{"compound": "ZnTe", "space_group": "P6₄22", "measured": "ZnTe (zincblende, F-43m): bulk modulus 51 GPa", "method": "revPBE", "bulk modulus [GPa]": 45}